Computed values

According to GGA-PBEsol, Ge substituting for O in YVO4 (I41/amd) (1 in 24) has a total spin magnetic moment of the cell of 1.939 μB and a largest local magnetic moment (spin contribution) of 0.549 μB.
At the r2SCAN+SOC level, W_Li (site 2 of 2) in Föppl-structure dilithium peroxide (sublattice concentration 1/16) shows a total spin magnetic moment of the cell of 0.979 μB, a largest local magnetic moment (spin contribution) of 0.235 μB and a highest atom-resolved orbital moment mL in absolute value of 0.025 μB.
According to r2SCAN meta-GGA, Pb substituting for Na (4-fold site) in Na2Ga2O2SSe (Pm) (1 in 8) has a total spin magnetic moment of the cell of 1 μB.
At the r2SCAN+D3(BJ) level, Sn_Al in orthorhombic AlF5H2K2O (#63) (sublattice concentration 1/4) (remark: doubtful: it relaxed to a cell whose proportions differ from the given one's by over 8%) shows a total spin magnetic moment of the cell of 1 μB and a largest local magnetic moment (spin contribution) of 0.244 μB.
According to r2SCAN+D4, S_O (site 3 of 4) in triclinic CuO7Rb4Si2 (#2) (sublattice concentration 1/14) has a total spin magnetic moment of the cell of 2 μB and a largest local magnetic moment (spin contribution) of 0.618 μB.
At the PBEsol+SOC level, Co_Re in tetragonal ReSTe (#119) (sublattice concentration 1/8) (remark: doubtful: the moment doesn't fit the electron count, so bands are partly filled on this k-mesh) shows a total spin magnetic moment of the cell of 1.172 μB, a largest local magnetic moment (spin contribution) of 0.762 μB and a highest atom-resolved orbital moment mL in absolute value of 0.014 μB.
According to r2SCAN meta-GGA, a neutral Cr interstitial in RbCrSe2 (R-3m) (28-atom cell) has a total spin magnetic moment of the cell of 21 μB and a largest local magnetic moment (spin contribution) of 3.191 μB.
According to DFT-LDA, V_Se⁰ in triclinic H2HfSe2 (#2) (periodic cell with 35 atoms) (remark: doubtful) has a total spin magnetic moment of the cell of 0.002 μB and a largest local magnetic moment (spin contribution) of 0.000 μB.
At the LAK level, Cd_In in orthorhombic ordered In0.25Al0.75N (#65) (sublattice concentration 1/4) (remark: doubtful) shows a total spin magnetic moment of the cell of 0.449 μB and a largest local magnetic moment (spin contribution) of 0.057 μB.
At the r2SCAN+D4 level, F_O (5-fold site) in trigonal Al2O7Rb2Sb2 (#164) (sublattice concentration 1/14) shows a total spin magnetic moment of the cell of 1.002 μB and a largest local magnetic moment (spin contribution) of 0.310 μB.
According to DFT-LDA, K_i⁰ in rhombohedral C4CuK3N4 (#161) (periodic cell with 48 atoms) has a total spin magnetic moment of the cell of 0.992 μB and a largest local magnetic moment (spin contribution) of 0.040 μB.
According to MS1, Au_Sc in orthorhombic yttrium orthoscandate (#62) (sublattice concentration 1/8) has a total spin magnetic moment of the cell of 2 μB and a largest local magnetic moment (spin contribution) of 0.850 μB.
At the BEEF-vdW level, V_Ge⁰ (site 2 of 3) in triclinic FeGe3 (#2) (periodic cell with 32 atoms) (remark: doubtful) shows a total spin magnetic moment of the cell of 0.305 μB and a largest local magnetic moment (spin contribution) of 0.203 μB.
According to HISS, V_O⁰ (5-fold site) in rhombohedral Cr2O8Sr3 (#166) (periodic cell with 26 atoms) has a total spin magnetic moment of the cell of 6 μB and a largest local magnetic moment (spin contribution) of 1.641 μB.
At the r2SCAN+D4 level, V_Al⁰ in hexagonal AlBa3N3 (#176) (periodic cell with 42 atoms) shows a total spin magnetic moment of the cell of 3 μB and a largest local magnetic moment (spin contribution) of 0.804 μB.
At the r2SCAN meta-GGA level, a substitutional vanadium impurity at the Ti site in tetragonal lead titanium oxide (sublattice concentration 1/8) shows a total spin magnetic moment of the cell of 1 μB and a largest local magnetic moment (spin contribution) of 0.751 μB.